PBEsol on HSE06 geometries gives the cobalt interstitial in germanium-I (at the measured lattice, charge +1, spin 1, about Td symmetry, nucleus: Ge with 4 Ge at 2.45 to 2.49 Å and 1 Co at 2.53 Å, 2.53 Å from the atom with the most spin, mean of 4 alike) (remark: the isotropic part lacks core polarization) an isotropic ⁷³Ge hyperfine coupling a of -1.17 MHz and an axial ⁷³Ge hyperfine coupling b (A∥ = a + 2b) of 0.70 MHz.